When a neutral boron vacancy defect (Vac$_{B}$) in orthorhombic CoFe$_3$B$_2$ [Fmm2] (under +1.6% of biaxial strain in the (010) plane ({110} on the underlying tetragonal axes), 24-atom cell, from the pure elements) is calculated with MACE-MPA-0 (machine-learned potential), the defect formation enthalpy ΔH$_f$ is 1.64 eV.
We ran LAK on a neutral magnesium vacancy defect (Vac$_{Mg}$) (next to 2 Se and 2 Te) in tetragonal Mg$_3$SeTe$_2$ [I$\bar{4}$m2] (30-atom cell, from the pure elements) (remark: doubtful: it includes the strain energy of another functional's geometry) and found that its defect formation enthalpy ΔH$_f$ is 4.27 eV.
We ran DFT (LDA) on neutral interstitial hydrogen (H$_{i}$) in fcc hafnium (27-atom cell, from the pure elements) (remark: doubtful: it includes the strain energy of another functional's geometry) and found that its defect formation enthalpy ΔH$_f$ is -1.02 eV.
When a neutral nitrogen vacancy defect (Vac$_{N}$) (site 5 of 7) in monoclinic MoW$_6$N$_7$ [Cm] (42-atom cell, from the pure elements) is calculated with SevenNet-0 (machine-learned potential), the defect formation enthalpy ΔH$_f$ is 0.91 eV.
We ran PET-MAD-S 1.6 (machine-learned potential) on a neutral boron vacancy defect (Vac$_{B}$) (site 2 of 2) in orthorhombic NbScB$_2$ [Pmn2$_1$] (32-atom cell, from the pure elements) and found that its defect formation enthalpy ΔH$_f$ is 2.92 eV.
When a neutral hafnium vacancy defect (Vac$_{Hf}$) (site 2 of 2) in tetragonal ZrHf$_3$O$_8$ [P$\bar{4}$m2] (48-atom cell, from the pure elements) is calculated with MACE-MPA-0 (machine-learned potential), the defect formation enthalpy ΔH$_f$ is 15.99 eV.
When neutral antisite tin on the silicon sublattice (Sn$_{Si}$) in orthorhombic SnSiO$_4$ [Cmmm] (24-atom cell, from the pure elements) is calculated with DFT-PBE (remark: doubtful: it includes the strain energy of another functional's geometry), the defect formation enthalpy ΔH$_f$ is 3.60 eV.
We ran DFT-PBE on a neutral gallium vacancy defect (Vac$_{Ga}$) (next to 2 As and 2 Sb) in orthorhombic Ga$_3$InSb$_3$As [Amm2] (32-atom cell, from the pure elements) and found that its defect formation enthalpy ΔH$_f$ is 1.90 eV.
When a neutral nitrogen vacancy defect (Vac$_{N}$) (site 2 of 2) in rhombohedral Zr$_5$C$_2$N$_3$ [R$\bar{3}$m] (40-atom cell, from the pure elements) is calculated with DFT-PBE, the defect formation enthalpy ΔH$_f$ is 2.93 eV.
We ran DFT (LDA) on a neutral O vacancy in rhombohedral KNbO3 [R3m] (35-atom cell, from the pure elements) (remark: doubtful: it includes the strain energy of another functional's geometry) and found that its defect formation enthalpy ΔH$_f$ is 4.99 eV.
When a neutral oxygen vacancy defect (Vac$_{O}$) in tetragonal Os$_2$CsO$_6$ [I4$_1$/amd] (36-atom cell, from the pure elements) is calculated with DFT-PBEsol, the defect formation enthalpy ΔH$_f$ is 3.16 eV.
When a neutral cobalt vacancy defect (Vac$_{Co}$) in cubic FeAl$_3$Co$_4$ [Im$\bar{3}$m] (32-atom cell, from the pure elements) is calculated with DFT-PBEsol (remark: doubtful: it includes the strain energy of another functional's geometry), the defect formation enthalpy ΔH$_f$ is 1.55 eV.
We ran PET-MAD-S 1.6 (machine-learned potential) on a neutral Si vacancy (site 3 of 3) in SiSn [Imm2] (30-atom cell, Si-rich) and found that its defect formation enthalpy ΔH$_f$ is 1.15 eV.
When a neutral carbon vacancy defect (Vac$_{C}$) in monoclinic Si$_2$CGe [Cm] (under +2% of biaxial strain in the (10-10) plane (on the ordered crystal's own axes), 32-atom cell, from the pure elements) is calculated with DFT-PBE, the defect formation enthalpy ΔH$_f$ is -2.80 eV.
When a neutral Nb vacancy (site 2 of 2) in Ta2Nb4C3 [C2/m] (27-atom cell, from the pure elements) is calculated with DFT-r2SCAN (remark: doubtful: it includes the strain energy of another functional's geometry), the defect formation enthalpy ΔH$_f$ is 5.05 eV.
We ran DFT-PBEsol on a neutral germanium vacancy defect (Vac$_{Ge}$) (next to 4 Ge) in cubic Ge$_7$C [P$\bar{4}$3m] (32-atom cell, C-rich) and found that its defect formation enthalpy ΔH$_f$ is 1.54 eV.